Computed values

At the rev-vdW-DF2 level, the reaction Al(hfac)(CH3)* → Al(CH3)* + hfac* on Rh(211) (hfac: hexafluoroacetylacetonate) (remark: this method puts whole depositions too far uphill) shows a ΔEr (each adsorbed species calculated separately) of 0.70 eV. At the transition-state theory on r2SCAN+rVV10 level, the reaction Hf(NMe2)4 → HfC8H24N4(H)* (in which the surface's O-H bond parts, with what it took from the surface in brackets; Hf(NMe2)4 = tetrakis(dimethylamido)hafnium) at a full inhibitor layer of methoxytrimethylsilane (bound by SiMe3(OMe) + H* → SiC3H9* + CH4O; 2.5 per nm²) on amorphous HfO2 with 6.7 OH per nm² (1.19 nm² cell, gas at 10 Pa) (remark: not checked against measurements; a product has no bond to the surface, and might desorb; an unconfirmed saddle; one patch of a glass that a learned potential made; the product can fall back, so it assumes a further step that takes 1 s; with estimated vibrations) shows a log10 of the net rate per site in s⁻¹ at 150 °C, for this reaction in the absence of competing ones of -13.6, a log10 of the net rate per site in s⁻¹ at 250 °C, for this reaction in the absence of competing ones of -15.0 and a log10 of the net rate per site in s⁻¹ at 350 °C, for this reaction in the absence of competing ones of -15.9. At the harmonic transition-state theory on r2SCAN+rVV10//rev-vdW-DF2 level, the reaction TiCpCl* → TiCl* + (Cp)* on Si-terminated C54-TiSi2(111) (remark: the same calculation in rev-vdW-DF2 missed its lab check on barriers; the saddle is mainly another motion than the bond's breaking) shows a log10(kf/s⁻¹) at 200 °C of -1.1, a log10(kf/s⁻¹) at 300 °C of 1.5 and a log10(kf/s⁻¹) at 400 °C of 3.3. According to r²SCAN, an O-site vacancy near the SiO2 (nitrided)/SiC (4H, polar faces) interface (5.5 Å into the amorphous SiO2 from interface 1, the Si face, (0001), of 4H-SiC against nitrided SiO2, at a site bonded to 2 Si, Fermi level at the VBM of 4H-SiC, against O2 molecules) (remark: one site in one model; not converged with the cell's size; not checked against measurements) has a ΔHf (q = +2) of 6.34 eV and a ΔHf (q = +1) of 6.87 eV. According to one-shot HSE06 on r2SCAN+rVV10 orbitals and geometries, a freestanding (10-10)-oriented film of wurtzite GaN (P63mc, 8 cation layers thick) (bare) (remark: not checked against measurements; the k-mesh can miss a band edge) has an ionization energy averaged over both surfaces of 6.51 eV, an Eea averaged over the two sides of 3.60 eV and a computed energy gap (counting any surface states) of 2.91 eV. At the r2SCAN-D4//ωB97X-D3(BJ) level, the gas-phase dissociative ionization e⁻ + Hf(NMe2)3(OEt) → Hf(NMe2)2(OEt)⁺ + NMe2 + 2 e⁻ (remark: not checked against measurements) shows a thermochemical threshold Eth(0 K) of 9.25 eV. According to rev-vdW-DF2 on r2SCAN+rVV10 geometries, the reaction Al-N + HBr → Al-Br + H-N of one molecule with one Al-N bond in AlN in non-crystalline form (at one 2.06 Å bond picked as typical, with the attacked Al bonded to 4 N, and the leaving N to 5 Al at angles of 90°, 96°, 110° and 154° to the bond) (remark: the same calculation in r2SCAN+rVV10 missed its lab check on reaction energies; a learned potential made the glass; other bonds change too; the search is unsure in glasses with a metal; the molecule falls apart with no barrier; the attacked bond doesn't fully break; includes a lasting rearrangement of the glass) has a ΔrE relative to the infinitely separated molecule and glass, negative if exoergic of 3.49 eV. At the LAK on r2SCAN geometries level, an O atom (bonded to 2 In and 2 Zn at 1.99 to 2.18 Å) in amorphous InGaZnO_x (In/Ga/Zn molar ratio 1/1/4) (defect-free, quenched sample 4) (remark: such values missed their lab check; a learned potential made the glass; the sign means little, as η is near 1) shows a ¹⁷O quadrupole coupling constant (C_Q) of -1.93 MHz. According to transition-state theory on optB88-vdW//r2SCAN+rVV10, tricarbonyl(trimethylenemethane)ruthenium adsorbed on a full inhibitor layer of trimethoxy(propyl)silane (bound by Si(nPr)(OMe)3 → SiC6H15O3* + ½ H2; 1.9 per nm²), less one molecule per cell, on clean Ru(0001) surface (1.57 nm² cell, gas at 10 Pa) (remark: not checked against measurements; with estimated vibrations) has a log10 of the equilibrium fractional coverage of the molecular (non-dissociated) precursor state at 250 °C, ignoring its reactions of -5.0. According to r²SCAN, As on the Si site at the (112)[1-10] symmetric tilt grain boundary in C11b WSi2 (substituting on the most compressed Si site, one solute atom per 0.82 nm²) (remark: not checked against measurements) has an energy change on moving the solute from a substitutional site in bulk WSi2 to the segregation site of 0.04 eV. At the r2SCAN+rVV10 level, HCl/a-Al2O3 (coverage 9.9 nm⁻², clean starting surface) (1.11 nm² cell) (remark: a rebuilt layer, which a real surface needn't reach; from a provisional projection; one patch of a glass that a learned potential made) shows an average ICOHP of the intact O–Al back bonds before surface modification (lifted surface O bonded to 1 added H) of -4.53 eV and a mean post-modification ICOHP of the unbroken back bonds to aluminum for a lifted surface oxygen atom bonded to 1 of the added hydrogen atoms of -4.80 eV. According to r²SCAN, an In atom (bonded to 5 O at 2.04 to 2.20 Å) in amorphous InGaZnO_x (In/Ga/Zn molar ratio 1/3/2) (defect-free, quenched sample 2) (remark: such values missed their lab check, which had only other elements; a learned potential made the glass) has an indium-115 quadrupolar coupling C_Q of -226 MHz and a quadrupolar asymmetry parameter ηQ of 0.62.